CrB-type ScSi (space group Cmcm), -3% uniaxial strain along [010], other dimensions held by r2SCAN meta-GGA → mean nearest-neighbour distance 2.549 Å, minimum distance from Sc to its nearest neighbors 2.693 Å, longest Sc bond length in the first coordination shell 2.902 Å
Cs2RbK3At6 (space group Cm) by GGA-PBEsol → conduction-band effective mass 0.27 m_e
Li2GeMoN4 (space group I-4), +2% biaxial strain in the (001) plane by GGA-PBEsol (remark: without LO-TO splitting) → highest-frequency Γ mode without LO–TO splitting 910 cm-1
ScZrNi4Ga2 (space group P-6m2) by r2SCAN meta-GGA → enthalpy of formation -0.59 eV per atom
Au5ZnAl2 (space group Cmmm) by GGA-PBEsol → cell volume per atom 16.1 Å³/atom
ordered Sc0.375In0.375Ga0.25N (space group P2/m) by GGA-PBEsol → lowest zone-centre optic mode frequency (negative when imaginary) 76.45 cm-1, average electronic part of the relative permittivity 9.591, polarization-averaged long-wavelength refractive index 3.097
ordered ZnSiP0.5As1.5 (space group C2), +3% biaxial strain in the (001) plane, other dimensions held by r2SCAN meta-GGA → lowest zone-centre optic mode frequency (negative when imaginary) 89.61 cm-1, average electronic part of the relative permittivity 11.01, polarization-averaged long-wavelength refractive index 3.319
Co3Si (space group Pm-3m) by r2SCAN meta-GGA → density 7.820 g/cc, mean nearest-neighbour distance 2.487 Å, lattice constant a 3.517 Å, avg. NN distance at the Co site (12 neighbors) 2.487 Å
GeSiN2O (space group Cc), on the lattice of TiSiN2O by MVS → calculated minimum direct band gap 4.041 eV
SrMgLa2 (space group Fm-3m) by HSE06 hybrid DFT → lowest zone-centre optic mode frequency (negative when imaginary) 90.72 cm-1
CsNaLiSb (space group R3m) by B3PW91 → calculated minimum direct band gap 1.200 eV
Sn3HgS4 (space group Cmmm) by r2SCAN meta-GGA → K0 62 GPa
ordered CaSi0.5Ge0.5O3 (space group Fm-3m) by MACE-MPA-0 (machine-learned potential) (remark: without LO-TO splitting) → highest-frequency Γ mode without LO–TO splitting 862 cm-1
AgAlO2 (space group P63/mmc) by HSE06 hybrid DFT → calculated band gap Eg 2.88 eV; vs observed: AgAlO2 (orthorhombic β, Pna21): band gap 2.95 eV
chalcopyrite ZnSnN2 (space group I-42d), at 2.5 GPa by HSE06 hybrid DFT → cell volume per atom 13.3 Å³/atom
ordered Ta0.25Nb0.75As0.5P0.5 (space group Cm), -2.4% biaxial strain in the (001) plane by GGA-PBEsol → lowest zone-centre optic mode frequency (negative when imaginary) 139.0 cm-1
SrGeTe2 (space group R-3m) by r2SCAN meta-GGA → conduction-band effective mass 0.22 m_e
C3FN (space group P21/m) by rVV10 (remark: doubtful: two programs disagree under rVV10) → cell volume per atom 14.9 Å³/atom
SnWMoSe6 (space group Cm) by rVV10 → cell volume per atom 23.7 Å³/atom
GaAl2As3 (space group P3m1), +2% biaxial strain in the (10-10) plane by r2SCAN meta-GGA → cell volume per atom 23.5 Å³/atom
BaMgAsBr (space group P4/nmm) by r2SCAN meta-GGA → εs 16.6
ScAgCd2 (space group Fm-3m), +1.6% biaxial strain in the (111) plane, other dimensions held by r2SCAN meta-GGA → lowest zone-centre optic mode frequency (negative when imaginary) 91.73 cm-1
TaPtRhZn (space group I-4m2) by HSE06 hybrid DFT → enthalpy of formation -0.79 eV per atom
Re9CN2 (space group P-62m) by GGA-PBEsol → K0 419 GPa
MgNi3Sc4 (space group Im-3m) by PET-OMAD-S (machine-learned potential) → Hill-averaged shear modulus GH 46.24 GPa, Young's modulus (Voigt–Reuss–Hill average) 119.0 GPa, ω_max(Γ) of the simulation cell 390.7 cm-1, alloy formation enthalpy from the Pm-3m parent compounds MgSc and NiSc 92.69 meV/atom, Hill-averaged Poisson ratio 0.287, longitudinal sound velocity vl (polycrystalline) 5.700 km/s
ordered AlAs0.25P0.75 (space group Amm2) by GGA-PBEsol (remark: without LO-TO splitting) → highest-frequency Γ mode without LO–TO splitting 427 cm-1
Zr2AuCu (space group P4/mmm) by OFR2 → D(E) averaged from about 0.2 eV below to about 0.2 eV above EF 1.153 states/eV per atom, avg. Fermi velocity vF 2.655 10⁵ m/s
NiPt (space group R-3m) by r2SCAN meta-GGA → lowest zone-centre optic mode frequency (negative when imaginary) 130.2 cm-1
Al3BN4 (space group P-43m) by r2SCAN meta-GGA → calculated band gap Eg 3.97 eV
WNi2 (space group P6/mmm) by PET-OMAD-S (machine-learned potential) → C44 54.31 GPa, Hill-averaged Poisson ratio 0.343, longitudinal sound velocity vl (polycrystalline) 5.276 km/s, speed of sound (shear waves, polycrystal) 2.579 km/s, θD from the mean sound velocity 376.4 K
YGa4N5 (space group I4/m), on the lattice of ScGa4N5 by HSE06 hybrid DFT → calculated minimum direct band gap 2.798 eV
arsenopyrite-type IrN2, -1.5% uniaxial strain along [100] by HSE06 hybrid DFT → longest N bond length in the first coordination shell 1.412 Å, average strain perpendicular to the loading direction 0.262 %